First-principles data

At the phonons alone in PBEsol, at 300 K level, LiCa₂Pt₂ (Immm) shows an electron λ_mfp(300 K) of 22.8 nm.
According to phonons alone in PBEsol, at 300 K, Sc₃TlN (Pm3̄m) has an electron λ_mfp(300 K) of 10.5 nm.
According to phonons alone in PBEsol, at 300 K, HfGeSe (P4/nmm) has an electron λ_mfp(300 K) of 20.4 nm.
At the phonons alone in PBEsol, at 300 K level, Li₃Pd₂Pt (P3̄m1) shows an electron λ_mfp(300 K) of 28.3 nm.
At the phonons alone in PBEsol, at 300 K level, BaNiSn₃ (I4mm) shows an electron λ_mfp(300 K) of 10.9 nm.
At the phonons alone in PBEsol, at 300 K level, ThPa3Co4Sn4 (I-42m) shows an electron λ_mfp(300 K) of 1.7 nm.
At the phonons alone in r2SCAN, at 300 K level, Y2RuIn (P4/mmm) shows an electron λ_mfp(300 K) of 9.8 nm.
According to phonons alone in r2SCAN, at 300 K, Sc₃AlN (Pm3̄m) has an electron λ_mfp(300 K) of 8.8 nm.
At the phonons alone in PBEsol, at 300 K level, LuMgPdIn₄ (P4/mmm) shows an electron λ_mfp(300 K) of 14.0 nm.
According to phonons alone in PBEsol, at 300 K, LuCo2B2 (I4/mmm) has an electron λ_mfp(300 K) of 9.9 nm.
According to phonons alone in PBEsol, at 300 K, Ba3Al2Sn2 (Immm) has an electron λ_mfp(300 K) of 5.3 nm.
According to phonons alone in PBEsol, at 300 K, CaF (P4/nmm) has an electron λ_mfp(300 K) of 33.1 nm.
According to phonons alone in PBEsol, at 300 K, LiLaSnSi (Cmcm) has an electron λ_mfp(300 K) of 13.4 nm.
At the phonons alone in PBEsol, at 300 K level, B1 thorium monocarbide shows an electron λ_mfp(300 K) of 4.9 nm.
According to phonons alone in PBEsol, at 300 K, ScTaC₂ (P4/mmm) has an electron λ_mfp(300 K) of 12.3 nm.
At the phonons alone in PBEsol, at 300 K level, ZrNiSiH (P3m1) shows an electron λ_mfp(300 K) of 4.2 nm.
At the phonons alone in PBEsol, at 300 K level, CsCl-type LiAg shows an electron λ_mfp(300 K) of 14.5 nm.
According to phonons alone in PBEsol, at 300 K, SrAl₄ (I4/mmm) has an electron λ_mfp(300 K) of 10.8 nm.
At the phonons alone in PBEsol, at 300 K level, LiPt3Zn2H (P4/mmm) shows an electron λ_mfp(300 K) of 28.9 nm.
According to phonons alone in PBEsol, at 300 K, RhSn (P2₁3) has an electron λ_mfp(300 K) of 12.3 nm.
According to phonons alone in PBEsol, at 300 K, SrPtP (P-6m2) has an electron λ_mfp(300 K) of 5.3 nm.
At the phonons alone in PBEsol, at 300 K level, Mg₅In (P3̄m1) shows an electron λ_mfp(300 K) of 18.0 nm.